a-In–Ga–Zn–O with cation ratio In:Ga:Zn = 1:3:2, Ga atom (bonded to 4 O at 1.82 to 1.89 Å), defect-free, quenched sample 5
functional: HSE06 on r²SCAN geometries
remark: such values missed their lab check; a learned potential made the glass
quadrupole coupling C_Q of ⁷¹Ga: -14.0 MHz

amorphous In-Ga-Zn oxide (In:Ga:Zn = 1:3:6), Ga atom (bonded to 4 O at 1.81 to 1.93 Å), defect-free, quenched sample 3
functional: HSE06 on r²SCAN geometries
remark: such values missed their lab check; a learned potential made the glass
quadrupole coupling C_Q of ⁷¹Ga: 24.2 MHz

a-In–Ga–Zn–O with cation ratio In:Ga:Zn = 1:4:1, Ga atom (bonded to 4 O; 3.39 Å from the defect) at an O vacancy holding one H (charge -1; as H on metal; the missing O was bonded to 3 Ga; nearest metals Ga at 1.8 Å, Ga at 2.0 Å, Ga at 2.3 Å, In at 2.8 Å and Ga at 2.9 Å)
functional: r2SCAN meta-GGA
remark: such values missed their lab check; a learned potential made the glass; metals trap two of the electrons, and in HSE06 such forms are almost never as stable as charge +1; includes a lasting rearrangement of the glass
quadrupole coupling C_Q of ⁷¹Ga: -23.4 MHz
field-gradient asymmetry η: 0.83

low-density amorphous InGaZnO4 (5.24 g/cm³), Ga atom (bonded to 4 O at 1.83 to 1.85 Å), defect-free, quenched sample 3
functional: LAK on r²SCAN geometries
remark: such values missed their lab check; a learned potential made the glass
quadrupole coupling C_Q of ⁷¹Ga: -11.6 MHz

a-Ga2O3, Ga atom (with a share of the trapped electrons; neighbours O at 1.87 and 1.94 Å; nearest metal Ga at 2.49 Å; 3.2 Å from the defect) at interstitial H (charge -1; as a hydroxyl; nearest metals Ga at 2.4 Å, Ga at 2.4 Å, Ga at 2.8 Å, Ga at 3.2 Å and Ga at 3.4 Å)
functional: LAK on r²SCAN geometries
remark: such values missed their lab check; a learned potential made the glass; metals trap two of the electrons, and in HSE06 such forms are almost never as stable as charge +1; includes a lasting rearrangement of the glass
quadrupole coupling C_Q of ⁷¹Ga: 47.6 MHz
field-gradient asymmetry η: 0.89

amorphous In-Ga-O with In:Ga = 1:2, Ga atom (bonded to 4 O; 3.30 Å from the defect) (the lower in coupling of 2 such) at an O vacancy (charge +2; the missing O was bonded to 4 Ga; nearest metals Ga at 2.1 Å, Ga at 2.1 Å, Ga at 2.1 Å, Ga at 2.2 Å and Ga at 3.3 Å)
functional: r2SCAN meta-GGA
remark: such values missed their lab check; a learned potential made the glass
quadrupole coupling C_Q of ⁷¹Ga: -16.3 MHz
field-gradient asymmetry η: 0.65

amorphous Ga-Zn-O with Ga:Zn = 1:1, Ga atom (bonded to 4 O; 3.92 Å from the defect) at an O vacancy holding one H (charge -1; as H on metal; the missing O was bonded to 2 Ga and 2 Zn; nearest metals Zn at 1.9 Å, Ga at 2.1 Å, Ga at 2.1 Å, Zn at 2.2 Å and Zn at 3.2 Å)
functional: LAK on r²SCAN geometries
remark: such values missed their lab check; a learned potential made the glass; metals trap two of the electrons, and in HSE06 such forms are almost never as stable as charge +1
quadrupole coupling C_Q of ⁷¹Ga: 14.8 MHz

a-In–Ga–Zn–O with cation ratio In:Ga:Zn = 2:2:1, Ga atom (bonded to 5 O; 3.77 Å from the defect) at interstitial H (charge -1; as H on metal; nearest metals In at 1.9 Å, In at 2.0 Å, In at 2.2 Å, Zn at 2.9 Å and Ga at 3.2 Å)
functional: LAK on r²SCAN geometries
remark: such values missed their lab check; a learned potential made the glass; usually not the lowest form at this charge
quadrupole coupling C_Q of ⁷¹Ga: 13.9 MHz